Computed values

## γ′-NbCo3
MACE-MPA-0 (machine-learned potential) results
lowest zone-center optical phonon frequency (negative if imaginary): 149.3 1/cm